Computed values

Compound & System & Method & Remark & Quadrupole coupling C_Q of ¹⁷O [MHz] & Field-gradient asymmetry η \\
\hline
amorphous InGaZnO4 of low density (5.24 g/cm³) & O atom (bonded to 2 Ga and 1 Zn; 2.88 Å from the defect) at interstitial H (charge -1; as a hydroxyl; nearest metals In at 2.6 Å, Zn at 2.6 Å, Ga at 3.0 Å, Ga at 3.0 Å and Ga at 3.1 Å) & DFT (r2SCAN) & such values missed their lab check; a learned potential made the glass; metals trap two of the electrons, and in HSE06 such forms are almost never as stable as charge +1 & 4.89 & 0.81 \\